Formula  System  Theory  Remark  Result
amorphous Ga2O3  O atom (bonded to 3 Ga; 2.83 Å from the defect) at an O vacancy holding one H (charge +1; as H on metal; the missing O was bonded to 3 Ga; nearest metals Ga at 1.8 Å, Ga at 2.1 Å, Ga at 2.4 Å, Ga at 3.2 Å and Ga at 3.5 Å)  LAK on r²SCAN geometries  such values missed their lab check; a learned potential made the glass  ¹⁷O quadrupolar coupling constant C_Q 3.97 MHz
indium zinc oxide (amorphous, 1 In per 2 Zn)  O atom (bonded to 1 In and 3 Zn; 3.11 Å from the defect) at an O vacancy holding one H (charge +1; as H on metal; the missing O was bonded to 3 Zn; nearest metals Zn at 1.7 Å, Zn at 1.8 Å, Zn at 2.7 Å, Zn at 2.9 Å and Zn at 3.2 Å)  r2SCAN  such values missed their lab check; a learned potential made the glass  ¹⁷O quadrupolar coupling constant C_Q 1.26 MHz; quadrupolar asymmetry 0.15
amorphous In-Ga oxide (In:Ga = 1:5)  O atom (bonded to 1 In and 2 Ga; to 1 In and 3 Ga without the defect; 3.28 Å from the defect) at interstitial H (charge +1; as a hydroxyl; nearest metals Ga at 2.4 Å, Ga at 2.6 Å, Ga at 2.9 Å, Ga at 2.9 Å and In at 3.1 Å)  r2SCAN  such values missed their lab check; a learned potential made the glass; includes a lasting rearrangement of the glass  ¹⁷O quadrupolar coupling constant C_Q 3.72 MHz; quadrupolar asymmetry 0.68
In₂O₃ in the amorphous phase  O atom (bonded to 4 In; 3.56 Å from the defect) at interstitial H (charge -1; as a hydroxyl; nearest metals In at 2.6 Å, In at 2.7 Å, In at 2.8 Å, In at 3.5 Å and In at 3.6 Å)  LAK on r²SCAN geometries  such values missed their lab check; a learned potential made the glass; the structure isn't a minimum in HSE06; it may ionize in a larger cell; metals trap two of the electrons, and in HSE06 such forms are almost never as stable as charge +1; includes a lasting rearrangement of the glass  ¹⁷O quadrupolar coupling constant C_Q 2.41 MHz
a-In–Ga–Zn–O with cation ratio In:Ga:Zn = 10:1:1  O atom (bonded to 3 In and 1 Ga; 3.39 Å from the defect) at an O vacancy holding one H (charge -1; as H on metal; the missing O was bonded to 4 In; nearest metals In at 2.0 Å, In at 2.0 Å, In at 2.5 Å, In at 2.5 Å and Zn at 3.4 Å)  r2SCAN  such values missed their lab check; a learned potential made the glass; it may ionize in a larger cell; metals trap two of the electrons, and in HSE06 such forms are almost never as stable as charge +1  ¹⁷O quadrupolar coupling constant C_Q 1.88 MHz; quadrupolar asymmetry 0.84
amorphous In-Ga-Zn oxide (In:Ga:Zn = 5:1:6)  O atom (bonded to 1 In and 3 Zn; 3.08 Å from the defect) at an O vacancy with one H 3.7 Å away (charge -1; as H on metal; the missing O was bonded to 2 In and 2 Zn; the metals nearest to the vacant site are Zn at 1.8 Å, In at 2.0 Å, Zn at 2.3 Å, In at 2.7 Å and In at 3.4 Å)  r2SCAN  such values missed their lab check; a learned potential made the glass; it may ionize in a larger cell; metals trap two of the electrons, and in HSE06 such forms are almost never as stable as charge +1  ¹⁷O quadrupolar coupling constant C_Q -1.52 MHz; quadrupolar asymmetry 0.32
gallium zinc oxide (amorphous, 1 Ga per 1 Zn)  O atom (bonded to 1 Ga and 3 Zn; 2.81 Å from the defect) at an O vacancy with one H 4.0 Å away (charge -1; as H on metal; the missing O was bonded to 2 Ga and 2 Zn; the metals nearest to the vacant site are Ga at 1.3 Å, Zn at 1.8 Å, Zn at 2.1 Å, Zn at 3.2 Å and Zn at 3.4 Å)  HSE06 on r²SCAN geometries  such values missed their lab check; a learned potential made the glass; metals trap two of the electrons  ¹⁷O quadrupolar coupling constant C_Q 2.66 MHz
amorphous In-Zn oxide (In:Zn = 5:1)  O atom (bonded to 4 In; 2.88 Å from the defect) at an O vacancy holding one H (charge +1; as H on metal; the missing O was bonded to 4 In; nearest metals In at 2.0 Å, In at 2.4 Å, In at 2.5 Å, In at 2.7 Å and Zn at 3.1 Å)  LAK on r²SCAN geometries  such values missed their lab check; a learned potential made the glass; the sign means little, as η is near 1  ¹⁷O quadrupolar coupling constant C_Q 2.54 MHz